Computed values

DFT-HSE06 run on Al replacing Ga, with added F, close to the interface of the a-SiO2/a-InGaZnO4 heterostructure, model no. 2, 4.1 Å into the amorphous InGaZnO4 from interface 1 (remark: one site in one model) finished: net magnetic moment (spin only) in charge state -1 = 0.00 μ_B
DFT-HSE06 run on interstitial H near the interface of pseudomorphic Si on Si0.75Ge0.25(001), 8.2 Å into the Si0.75Ge0.25 from interface 1, bonded to 2 Si at charge +1, bonded to 1 Si at charge -1 (remark: one site in one model) finished: net magnetic moment (spin only) in charge state +1 = 0.00 μ_B, distance from the H atom to its nearest bonded neighbor, Si, in the +1 charge state = 1.597 angstrom, partial charge of the hydrogen atom from intrinsic atomic orbitals, charge state +1 = -0.14 e
DFT-HSE06 run on vacant O site near the junction of HfO2 with the (001) surface of Si, 5.3 Å into the amorphous HfO2 from interface 1, the upper (001) face of Si against HfO2, at a site bonded to 3 Hf (remark: one site in one model) finished: net magnetic moment (spin only) in charge state 0 = 0.00 μ_B, shortest Hf-Hf distance across the vacancy in charge state 0 = 3.21 angstrom
DFT-HSE06 run on threefold-coordinated N with a dangling bond (bonded to two Ga and one Al) near Si3N4/Al0.25Ga0.75N interfaces on polar Al0.25Ga0.75N faces, 1.1 Å into the Al0.25Ga0.75N from interface 2, the N face, (000-1), of Al0.25Ga0.75N against Si3N4 (remark: one site in one model) finished: net magnetic moment (spin only) in charge state -1 = 0.00 μ_B, distance from the N atom to its nearest bonded neighbor, Al, in the -1 charge state = 1.812 angstrom, partial charge of the nitrogen atom from intrinsic atomic orbitals, charge state -1 = -1.00 e